Simulation summary

## Ag2Li2TiS4 in C2
DFT (PBEsol) results
theoretical density: 3.663 g/cc
nearest-neighbor distance averaged over all atoms: 2.366 Å

## SnTe2 in P63/mmc
r²SCAN+rVV10 results
theoretical density: 6.670 g/cc
nearest-neighbor distance averaged over all atoms: 3.057 Å
a: 4.153 Å
c: 12.46 Å
closest interatomic contact involving tin: 3.057 Å